DFT results

* V_O near the a-La₂O₃/a-SiO₂ interface, at a depth of 4.0 Å in amorphous La₂O₃ from interface 2, 4-fold coordinated by La: HSE (remark: one site in one model; the glass itself may hold the carrier; this method missed its lab check) (0/-1) charge transition level above the VBM of amorphous La₂O₃ 4.33 eV, thermodynamic transition level (0/-1), energy below the conduction band minimum of amorphous La₂O₃ 0.39 eV, (0/-1) charge transition level above the VBM of amorphous SiO₂ 6.43 eV, thermodynamic transition level (0/-1), energy below the conduction band minimum of amorphous SiO₂ 1.05 eV